Within DFT-PBE, HfMoNi2Si8 (P2/m, No. 10) (remark: doubtful: it includes the strain energy of another functional's geometry) is found to have an energy of mixing ΔE_mix (reference states: HfNiSi4 and MoNiSi4, both in space group R-3m) of 16.93 meV per atom.